First-principles data

Nb on Ti's site in Mg4TiN4 (P-1) was studied in HSE (remark: further charges may be stable), where its (0/+1) CTL above the VBM equals 2.74 eV and its (0/+1) CTL below the CBM equals 0.04 eV.